First-principles data

MoSn2 (P6_222) / vdW-DF-cx / formation enthalpy 0.0 eV/atom
NiAuGa4 (P4/mmm) / r2SCAN meta-GGA / formation enthalpy -0.3 eV/atom
Ti3CoN (Cmcm) / r2SCAN meta-GGA / formation enthalpy -1.0 eV/atom
sulvanite copper niobium selenide / r²SCAN+rVV10 / formation enthalpy -0.6 eV/atom
W3Se5S (C2/m) / r²SCAN+rVV10 / formation enthalpy -0.7 eV/atom
Ag2CdSiSeS3 (Pmn2_1) / HSE06+D3 / formation enthalpy -0.5 eV/atom
Y4Zr3O12 (P-1) / r²SCAN+rVV10 / formation enthalpy -3.9 eV/atom
Na4PbSi2Se6 (C2) / r²SCAN+rVV10 / formation enthalpy -1.0 eV/atom
Sr7W4O19 (C2/m) / HSE06 hybrid DFT / formation enthalpy -2.7 eV/atom
CsErTe2 (R-3m) / r²SCAN+rVV10 / formation enthalpy -1.6 eV/atom
double perovskite Sr2NiUO6 / HSEsol / formation enthalpy -3.0 eV/atom
La6BO6N3 (Cmc2_1) / r2SCAN meta-GGA / formation enthalpy -2.9 eV/atom
BaNd2S4 (Pnma) / r²SCAN+rVV10 / formation enthalpy -2.5 eV/atom
CuZn2AlTe4 (I-42m) / HSE06 hybrid DFT / formation enthalpy -0.6 eV/atom
Mg4CdSe5 (Cmc21) / r2SCAN meta-GGA / formation enthalpy -1.3 eV/atom
Y2ScTe4 (C2/m) / r2SCAN meta-GGA / formation enthalpy -1.6 eV/atom